DFT results

HSE06 hybrid DFT predicts that Se on Ge's site in diamond-cubic Ge (space group Fd-3m) (remark: further charges may be stable) has a transition level above valence band (+2/+1) of 0.25 eV, a transition level below conduction band (+2/+1) of 0.52 eV, a transition level above valence band (+1/0) of 0.59 eV and a transition level below conduction band (+1/0) of 0.17 eV. Experiment gives Ge (Fd-3m) a defect level above the valence band of 0.22 eV (single crystal, for Se, Se+ level, double donor, Hall effect), a defect level below the conduction band of 268 meV, or 0.268 eV (for Se, substitutional double donor, neutral state D0 (0/+)) and a defect level below the conduction band of 0.28 eV (for Se, 300 K, donor).

r2SCAN+rVV10 with HSE06 band edges predicts that SiO2(100) (I-42d) contacted by TaSe3(001) (P2_1/m) (remark: this method failed a lab check: a barrier's change between two metals on one substrate) has an electron barrier of 3.61 eV and a hole barrier of 4.21 eV.

r2SCAN meta-GGA gives BaIr2Zn5 (space group Immm) a field gradient Vzz (Ir) of -3.98 ×10²¹ V/m² and a field gradient's asymmetry (Ir) of 0.76.

r2SCAN+SOC predicts that Fe14GaGe (space group Cmmm) has a magnetic anisotropy constant of 0.29 MJ/m³, a magnetic anisotropy energy of 0.025 meV per magnetic atom, a magnetic anisotropy field of 0.33 T, a magnetic hardness parameter of 0.27 and a bound on the energy product of 496 kJ/m³.